Calculations on an O atom (bonded to 2 Ga and 1 Zn at 1.81 to 1.96 Å) in underdense amorphous InGaZnO4 of density 5.24 g/cm³ (defect-free, quenched sample 6) with HSE06 on r²SCAN geometries (remark: such values missed their lab check; a learned potential made the glass) yield a ¹⁷O QCC (C_Q) of 5.70 MHz.